We ran optB88-vdW//rev-vdW-DF2 on Ru–acac bond cleavage on Ru(10-11) (Ru(acac)(CO)$_2$* → Ru(CO)$_2$* + acac*) (acac: acetylacetonate) (remark: the same calculation in rev-vdW-DF2 missed its lab check) and found that its activation barrier relative to the adsorbed reactant is 1.21 eV. When BH$_2$OC(CH$_3$)(CHC(CH$_3$)(O))* → BH$_2$* + acac* on Mo(110) (acac: acetylacetonate) is calculated with r2SCAN+rVV10//rev-vdW-DF2 (remark: the same calculation in rev-vdW-DF2 missed its lab check), the activation barrier relative to the adsorbed reactant is 0.50 eV and the transition-state level on the energy profile, with the gas-phase reactant as zero is -3.36 eV. When the reaction RhHCl2* → RhCl2* + H* on Rh(111) is calculated with rev-vdW-DF2 (remark: this method missed its lab check), the activation barrier relative to the adsorbed reactant is 0.01 eV.